Simulation summary

TiNbGe2 (Amm2), -0.75% biaxial strain in the (100) plane by LDA (remark: doubtful: it includes the strain energy of another functional's geometry) -> energy relative to the unstrained structure -1.221 meV atom⁻¹
monoclinic CSi<sub>9</sub> (Cm), -3.6% uniaxial strain along [001] by GFN1-xTB (tight binding) -> energy relative to the unstrained structure 13.67 meV atom⁻¹, uniaxial stress σ (positive in tension) -6.185 GPa
cubic P<sub>4</sub>TlY<sub>3</sub>Zn (P-43m), +1.6% biaxial strain in the (001) plane, other dimensions held by PET-OMAD-S (machine-learned potential) -> energy relative to the unstrained structure 4.332 meV atom⁻¹, ⟨σ<sub>∥</sub>⟩ (tension positive) 1.435 GPa
tetragonal Pb<sub>4</sub>S<sub>3</sub>Se<sub>2</sub>Sn (I4mm), -0.5% uniaxial strain along [100] by r2SCAN -> energy relative to the unstrained structure 0.142 meV atom⁻¹, uniaxial stress σ (positive in tension) -0.311 GPa
beta-InSe (P6<sub>3</sub>/mmc), -0.8% biaxial strain in the (0001) plane by PBE+D3 -> energy relative to the unstrained structure 0.891 meV atom⁻¹, ⟨σ<sub>∥</sub>⟩ (tension positive) -0.609 GPa
hexagonal CdTe (P6<sub>3</sub>mc), +0.8% biaxial strain in the (0001) plane by r2SCAN+rVV10 -> energy relative to the unstrained structure 0.804 meV atom⁻¹, ⟨σ<sub>∥</sub>⟩ (tension positive) 0.573 GPa
monoclinic Cd<sub>4</sub>ClIP<sub>6</sub> (C2), +0.8% biaxial strain in the (010) plane by CHGNet 0.3.0 (machine-learned potential) -> energy relative to the unstrained structure 0.269 meV atom⁻¹, ⟨σ<sub>∥</sub>⟩ (tension positive) 0.223 GPa
hexagonal In<sub>2</sub>Pt<sub>3</sub> (P6<sub>3</sub>/mmc), -2.25% uniaxial strain along [0001], other dimensions held by PET-OMAD-S (machine-learned potential) -> energy relative to the unstrained structure 5.748 meV atom⁻¹, uniaxial stress σ (positive in tension) -4.658 GPa
monoclinic As<sub>5</sub>Ga<sub>2</sub>In<sub>4</sub>P (C2), +1.5% biaxial strain in the (001) plane, other dimensions held by PBE -> energy relative to the unstrained structure 4.438 meV atom⁻¹, ⟨σ<sub>∥</sub>⟩ (tension positive) 1.677 GPa
cubic perovskite AlLaO<sub>3</sub>, +1.6% uniaxial strain along [111] by PET-OMat-S (machine-learned potential) -> energy relative to the unstrained structure 3.046 meV atom⁻¹, uniaxial stress σ (positive in tension) 5.469 GPa
zinc-blende SZn (F-43m), +0.5% biaxial strain in the (001) plane by PBE -> energy relative to the unstrained structure 0.272 meV atom⁻¹, ⟨σ<sub>∥</sub>⟩ (tension positive) 0.454 GPa
MgAg6 (I4/mmm), +1% uniaxial strain along [100] by EAM (force field) -> energy relative to the unstrained structure 0.392 meV atom⁻¹, uniaxial stress σ (positive in tension) 0.683 GPa
orthorhombic O<sub>13</sub>Pb<sub>4</sub>Sb<sub>2</sub>Zr<sub>2</sub> (Imm2), -3.6% uniaxial strain along [100], other dimensions held by PET-OMat-S (machine-learned potential) -> energy relative to the unstrained structure 14.42 meV atom⁻¹, uniaxial stress σ (positive in tension) -9.031 GPa
Ge2Si3 (R3m), +3% biaxial strain in the (0001) plane by Tersoff (force field) -> energy relative to the unstrained structure 22.81 meV atom⁻¹, ⟨σ<sub>∥</sub>⟩ (tension positive) 5.537 GPa
cubic O<sub>4</sub>SiZr (F-43m), -0.5% biaxial strain in the (110) plane by PBEsol -> energy relative to the unstrained structure 0.383 meV atom⁻¹, ⟨σ<sub>∥</sub>⟩ (tension positive) -0.526 GPa
tetragonal HfN<sub>2</sub>Ti (P4/mmm), +1.5% biaxial strain in the (001) plane by PBEsol (remark: doubtful) -> energy relative to the unstrained structure 8.787 meV atom⁻¹
MgZnO2 (P-4m2), +5.4% shear strain between [100] and [001] by AM05 -> energy relative to the unstrained structure 7.601 meV atom⁻¹, shear stress σ<sub>s</sub> 3.755 GPa
tetragonal Al<sub>2</sub>As<sub>2</sub>GaP (I-4m2), +3% biaxial strain in the (001) plane, other dimensions held by r2SCAN -> energy relative to the unstrained structure 21.11 meV atom⁻¹, ⟨σ<sub>∥</sub>⟩ (tension positive) 4.852 GPa
InGaSeTe (P-3m1), +2% biaxial strain in the (0001) plane by MACE-MPA-0+D3(BJ) (machine-learned potential) -> energy relative to the unstrained structure 4.431 meV atom⁻¹, ⟨σ<sub>∥</sub>⟩ (tension positive) 1.172 GPa
monoclinic MoW (C2/m), +1.5% uniaxial strain along [010], other dimensions held by EAM (force field) -> energy relative to the unstrained structure 5.167 meV atom⁻¹, uniaxial stress σ (positive in tension) 6.880 GPa
Sn4SSeTe2 (P2/m), +1.5% biaxial strain in the (001) plane by PBE -> energy relative to the unstrained structure 2.301 meV atom⁻¹, ⟨σ<sub>∥</sub>⟩ (tension positive) 0.883 GPa
rock-salt MgO, +1.2% biaxial strain in the (001) plane by rigid-ion Morse (force field) -> energy relative to the unstrained structure 2.638 meV atom⁻¹, ⟨σ<sub>∥</sub>⟩ (tension positive) 3.583 GPa
monoclinic HfO<sub>4</sub>Ti (P2<sub>1</sub>/c), +1% uniaxial strain along [100] by PBEsol -> energy relative to the unstrained structure 0.643 meV atom⁻¹, uniaxial stress σ (positive in tension) 1.795 GPa
orthorhombic As<sub>2</sub>Ga<sub>3</sub>InSb<sub>2</sub> (Amm2), +3% biaxial strain in the (010) plane by PET-OMat-S (machine-learned potential) -> energy relative to the unstrained structure 15.39 meV atom⁻¹, ⟨σ<sub>∥</sub>⟩ (tension positive) 2.757 GPa